First-principles data

Task: estimate the r2SCAN result for SnCoY (Pnma, no. 62).
Answer: resistivity times mean free path along worst axis 51.9 ×10⁻¹⁶ Ω m²